| compound | system | functional | remark | result |
|---|---|---|---|---|
| amorphous HfO2 between TaN(001) electrodes with 4.8 more O per nm² | interstitial O (1.9 Å into the amorphous HfO2 from the electrode's outer plane; nearest its centre are O at 0.0 Å, Ta at 2.0 Å and Hf at 2.1 Å) in a stack | PBEsol on r²SCAN geometries | atoms' shifts narrowly missed their lab check; one small model of the interface; the stack has a lower, rebuilt form; includes a wider rearrangement of the stack | initial-state N 1s binding energy shift due to the defect, for a single atom 3.4 Å from the defect centre -0.17 eV; initial-state Hf 4f binding energy shift due to the defect, for a single atom 3.5 Å from the defect centre -0.10 eV; initial-state O 1s binding energy shift due to the defect, for a single atom 3.8 Å from the defect centre -0.03 eV |
| Al0.25Ga0.75N capped with Si3N4 on its polar surfaces | N vacancy (charge +3; 5.3 Å into the amorphous Si3N4 from the interface at the N face (000-1) of Al0.25Ga0.75N; nearest its centre are N at 2.2 Å, Si at 2.4 Å and Si at 2.6 Å) in a stack | PBEsol on HSE06 geometries | atoms' shifts narrowly missed their lab check; one small model of the interface; includes a wider rearrangement of the stack; atoms move off their sites | initial-state N 1s binding energy shift due to the defect, for a single atom 3.2 Å from the defect centre -0.05 eV; initial-state N 1s binding energy shift due to the defect, for a single atom 3.3 Å from the defect centre 1.07 eV; defect-induced Si 2p core-level binding energy shift (initial-state approximation, single atom at 3.3 Å from the defect centre, lower-valued of 2 groups there) 0.33 eV; change in Si 2p binding energy on introducing the defect (initial-state model, single atom, higher in value of 2 kinds of site 3.3 Å from the defect centre) 0.50 eV |
| Al2SiO5 on (0001)-oriented GaN | Ga dangling bond (backed by three N) with Si in place of the Ga (charge +2; 1.4 Å into the GaN from the interface at the Ga face (0001) of GaN; nearest its centre are Si at 0.0 Å, N at 1.7 Å and N at 1.7 Å) in a stack | PBEsol on HSE06 geometries | atoms' shifts narrowly missed their lab check; one small model of the interface | initial-state contribution to the defect-induced N 1s binding-energy shift ΔEB of an individual atom 1.7 Å from the defect center (algebraically 3rd highest of 3 distinct shifts at that distance) 1.45 eV; defect-induced N 1s BE shift without final-state effects (one atom 1.7 Å from the defect center, 2nd highest signed value of the 3 site types there) 1.59 eV; initial-state ΔBE(N 1s) due to the defect (single atom, highest ΔBE of 3 site types 1.7 Å from defect center) 1.74 eV; initial-state N 1s binding energy shift due to the defect, for a single atom 2.6 Å from the defect centre 1.19 eV; initial-state contribution to the defect-induced Ga 2p binding-energy shift ΔEB of an individual atom 2.9 Å from the defect center (algebraically 3rd highest of 3 distinct shifts at that distance) 1.13 eV; defect-induced Ga 2p BE shift without final-state effects (one atom 2.9 Å from the defect center, 2nd highest signed value of the 3 site types there) 1.19 eV |